{"formula": "gas-phase protolysis Rh(hfac)(CO)2 + HN(CH3)2 → Rh(N(CH3)2)(CO)2 + Hhfac", "case": "Hhfac: hexafluoroacetylacetone (enol), hfac: hexafluoroacetylacetonate", "xc": "ωB97X-D3(BJ)", "Rh-N distance (new bond in the first product) [Å]": 1.91, "Rh-N Mayer bond order (new bond in the first product)": 0.80, "Hirshfeld charge on the Rh in the first product [e]": 0.22, "H-O distance (new bond in the second product) [Å]": 0.99, "H-O Mayer bond order (new bond in the second product)": 0.88}